Computed values

* TiNb2Si2 (P4/mbm, tetragonal): HSE06 density of electronic states g(E) within roughly 0.4 eV on either side of the Fermi level 0.238 states/eV per atom
* Ra2ScPtO6 (Fm-3m, cubic), neutral vacancy on the O sublattice, cell size N_atoms = 40: PBEsol density of electronic states g(E) within roughly 0.4 eV on either side of the Fermi level 0.582 states/eV per atom
* EuGa2Al2 (I4/mmm), neutral Al vacancy, 25-atom cell: HISS density of electronic states g(E) within roughly 0.4 eV on either side of the Fermi level 0.215 states/eV per atom, spin polarisation in the vicinity of the Fermi level 5.20 %, net spin magnetization integrated over the cell 35.15 μ_B, largest local magnetic moment (spin contribution) 6.981 μ_B
* Ni6In2C (P4/mmm), neutral Ni vacancy (12-fold site), 36-atom cell: PBEsol density of electronic states g(E) within roughly 0.4 eV on either side of the Fermi level 0.618 states/eV per atom
* BaPdZnAl (R3m, rhombohedral): PBEsol density of electronic states g(E) within roughly 0.4 eV on either side of the Fermi level 0.712 states/eV per atom
* Y2IrNi (Fm-3m, cubic), neutral vacancy on the Ir sublattice, cell size N_atoms = 32: LDA (VWN) density of electronic states g(E) within roughly 0.4 eV on either side of the Fermi level 0.572 states/eV per atom
* Nb3Mo3PbGe (R3, rhombohedral): r²SCAN+SOC density of electronic states g(E) within roughly 0.4 eV on either side of the Fermi level 0.434 states/eV per atom
* InSb-IV (Cmcm, orthorhombic), Ti-on-In substitution (site 1 of 2), 1 out of 12: OFR2 density of electronic states g(E) within roughly 0.4 eV on either side of the Fermi level 0.448 states/eV per atom